an unsupported (111) nanosheet comprising 3 cationic layers of orthorhombic Pbcn-Hf₀.₅Zr₀.₅O₂ (indexed on a 4.9 × 5.7 × 5.2 Å cell, Hf and Zr in alternate planes, bare) was studied in r²SCAN+rVV10 (remark: not checked against measurements; it may have no barrier to the lower form; only metastable), where its average bond length in cation layer 1 from the surface with the higher vacuum level equals 2.050 Å, its average bond length in cation layer 2 from the surface with the higher vacuum level equals 2.086 Å and its average bond length in cation layer 3 from the surface with the higher vacuum level equals 2.055 Å.
a free-standing (001) slab of polar orthorhombic (Pca21) ZrO₂ with 6 cation layers (polar axis c, with 1 × (F⁻ added on the positive face and O replaced by F on the negative face) per 27 Å² cell) was studied in r²SCAN+rVV10 (remark: not checked against measurements), where its mean bond length in cation plane 1 from the P+ surface equals 2.076 Å, its mean bond length in cation plane 2 from the P+ surface equals 2.158 Å, its mean bond length in cation plane 3 from the P+ surface equals 2.149 Å, its mean bond length in cation plane 4 from the P+ surface equals 2.150 Å, its mean bond length in cation plane 5 from the P+ surface equals 2.149 Å and its mean bond length in cation plane 6 from the P+ surface equals 2.101 Å.
a free-standing (100) film of 6 cation layers cut from non-polar orthorhombic (Pbcn) HfO2 (indexed on a 4.9 × 5.7 × 5.2 Å cell, with 2 H2O taken up on each face per 30 Å² cell) was studied in r²SCAN+rVV10 (remark: not checked against measurements), where its bond length averaged over cation layer 1 as counted from each of the two surfaces equals 2.074 Å, its bond length averaged over cation layer 2 as counted from each of the two surfaces equals 2.080 Å and its bond length averaged over cation layer 3 as counted from each of the two surfaces equals 2.081 Å.